crystal, case, theory, length of the Ti–I bond that is cleaved in the reaction [Å], titanium-iodine bond order from Mayer analysis for the bond that the reaction breaks, length of the Ti–Cl bond that is cleaved in the reaction [Å], titanium-chlorine bond order from Mayer analysis for the bond that the reaction breaks, Ti-Cl internuclear distance for the bond formed in going from reactants to products [Å], Mayer bond order of the Ti–Cl bond formed in the reaction
the transition state of the gas-phase ligand exchange TiI4 + TiCl4 → TiClI3 + TiCl3I, "singlet path, step 1 of 2", ωB97X-D3(BJ), 2.55, 1.10, 2.21, 1.01, 3.15, 0.13